Calculated properties

Formula & Case & Method & Remark & s-projected atomic spin population (PAW sphere) [electrons] & p-projected spin density integrated over the atomic PAW sphere [electrons] & d-orbital spin population in the atom's PAW sphere [electrons] \\
\hline
low-density a-InGaZnO₄ model with ρ = 5.24 g·cm⁻³ & Zn atom (neighbours O at 1.97, 2.03, 2.05 and 2.10 Å; H at 1.76 Å; nearest metal Ga at 3.12 Å; 1.76 Å from the defect) at interstitial H (charge 0; as H on metal; nearest metals Zn at 1.7 Å, Zn at 1.8 Å, In at 3.0 Å, Zn at 3.1 Å and Ga at 3.5 Å) & HSE06 on r2SCAN geometries & a learned potential made the glass; the structure isn't a minimum in HSE06; this form is never the stable one in HSE06 & -0.014 & -0.004 & 0.068 \\